Calculated properties

- Ag2Cu (space group P4/nmm, tetragonal), Pt incorporated on the Ag sublattice (Pt_Ag) (13-fold site), 1 out of 16: DFT (PBEsol) ΔE_sub -0.35 eV
- O5Sc2Sr3Te (space group P4/mmm, tetragonal), P incorporated on the O sublattice (P_O) (4-fold site), 10% P doping: B3PW91 (remark: doubtful: the moment doesn't fit the electron count, so bands are partly filled on this k-mesh) calculated maximum gap around the Fermi energy 1.536 eV, calculated HOMO-LUMO energy gap ΔEHL 0.000 eV, total magnetic moment per cell 0.508 Bohr magnetons, max. atomic spin moment ms 0.167 Bohr magnetons
- HfN6Nb4Ta (space group P-6m2, hexagonal): DFT-LDA enthalpy of formation -1.88 eV/atom
- MgN4W2Zn (space group Imm2, orthorhombic): HSE06 hybrid DFT (remark: doubtful: it includes the strain energy of another functional's geometry) MgWN2–ZnWN2 mixing energy (P63/mmc endmembers as reference) -2.441 meV per atom
- GdTe2 (space group P4/nmm), (100) surface, 6.6 Å film: r2SCAN meta-GGA calculated band gap 0.00 eV
- FeGaMnV (space group F-43m, cubic), (110) surface plane, slab thickness = 4.0 Å: DFT (PBEsol) (remark: doubtful) surface energy 2.37 J/m^2
- K2CdGeO4 (space group I-4), (100) surface, 8.8 Å film: r2SCAN+D3(BJ)-ATM surface energy 0.70 J/m^2
- La2PtSe (space group R-3m), S substituting for Se, 1 in 7: r2SCAN+SOC (remark: doubtful: it includes the strain energy of another functional's geometry) ΔE_sub -0.19 eV
- CdMgSe4Zn2 (space group Pmm2, orthorhombic), neutral Zn on the Cd site (Zn_Cd), supercell of 32 atoms: DFT-LDA calculated maximum gap around the Fermi energy 0.967 eV, calculated HOMO-LUMO energy gap ΔEHL 0.967 eV
- Ca2MgO3 (space group P-3m1, trigonal), (11-20) surface plane, slab thickness = 8.1 Å: r2SCAN meta-GGA valence band maximum below the vacuum level 3.94 eV
- SrAg2SeTe (space group P3m1), (11-20) surface, 4.5 Å film: MS0 valence band maximum below the vacuum level 4.56 eV
- AlLa2Ru2 (space group Immm, orthorhombic): DFT (PBEsol) cell volume per atom 21.1 Å^3/atom
- BaSn2Te3 (space group Pmc21, orthorhombic), (110) surface plane, slab thickness = 8.2 Å: r2SCAN meta-GGA surface energy 0.30 J/m^2
- cubic perovskite strontium ferrate(IV), K incorporated on the Sr sublattice (K_Sr), 1 out of 8: HSE06 hybrid DFT (remark: doubtful) total magnetic moment per cell 31 Bohr magnetons
- Ge5La8Si (space group I-4, tetragonal), neutral N at an interstitial site (N_i), supercell of 28 atoms: GAM (remark: doubtful: the average over energy may be far from the value at the Fermi level itself, and can even change the other way) density of states within about 0.4 eV of the Fermi energy 0.872 states/eV per atom
- Mn4SnO8 (space group C2/m): HSE06 hybrid DFT (remark: not the ground state) calculated maximum gap around the Fermi energy 2.904 eV, calculated HOMO-LUMO energy gap ΔEHL 2.904 eV, max. atomic spin moment ms 3.521 Bohr magnetons